Simulation summary

Calculations on a single Ag atom adsorbed at the B step edge (triangular microfacet) of Rh(111) with transition-state theory on RPBE with PBEsol's prefactor (remark: the same calculation in r2SCAN+rVV10 missed its lab check on barriers; the prefactor is assumed, and may be tenfold off) yield a rate per path of descending the step by exchange (25 °C) of 0.00041 s⁻¹, a rate per path of descending the step by exchange (100 °C) of 0.53 s⁻¹, a rate per path of descending the step by exchange (250 °C) of 1900 s⁻¹ and a rate per path of descending the step by exchange (400 °C) of 170000 s⁻¹.
With transition-state theory on PBEsol with r2SCAN+rVV10's prefactor, we obtain for a Co monomer at a close-packed step on Ir(100) (remark: the same calculation in r2SCAN+rVV10 missed its lab check on barriers; the prefactor is assumed, and may be tenfold off) a rate per path of descending the step by exchange (25 °C) of 8.5e-15 s⁻¹, a rate per path of descending the step by exchange (100 °C) of 2e-09 s⁻¹, a rate per path of descending the step by exchange (250 °C) of 0.0028 s⁻¹ and a rate per path of descending the step by exchange (400 °C) of 7.1 s⁻¹.
Calculations on one Ru adatom at the A step of Pd(111), the step with a square microfacet with transition-state theory on r2SCAN+rVV10 with PBEsol's prefactor (remark: this method missed its lab check on barriers; the adatom is metastable, as it's lower once it enters or rearranges the surface; the slab's magnetism may be an artefact; the prefactor is assumed, and may be tenfold off; only a scale, as the barrier is under 3 kT) yield a rate per path of descending the step by exchange (25 °C) of 1.7e+12 s⁻¹, a rate per path of descending the step by exchange (100 °C) of 1.8e+12 s⁻¹, a rate per path of descending the step by exchange (250 °C) of 2e+12 s⁻¹ and a rate per path of descending the step by exchange (400 °C) of 2.1e+12 s⁻¹.
With transition-state theory on RPBE with r2SCAN+rVV10's prefactor, we obtain for a single Zn adatom at a B step (with a triangular microfacet) of Au(111) (remark: the same calculation in r2SCAN+rVV10 missed its lab check on barriers; the prefactor is assumed, and may be tenfold off) a rate per path of descending the step by exchange (25 °C) of 1e+10 s⁻¹ and a rate per path of descending the step by exchange (100 °C) of 3e+10 s⁻¹.
Calculations on a Ni monomer at a close-packed step on Nb(110) with transition-state theory on r2SCAN+rVV10 with PBEsol's prefactor (remark: this method missed its lab check on barriers; the slab's magnetism may be an artefact; the prefactor is assumed, and may be tenfold off) yield a rate per path of descending the step by exchange (25 °C) of 220000 s⁻¹, a rate per path of descending the step by exchange (100 °C) of 5.3e+06 s⁻¹, a rate per path of descending the step by exchange (250 °C) of 2e+08 s⁻¹ and a rate per path of descending the step by exchange (400 °C) of 1.5e+09 s⁻¹.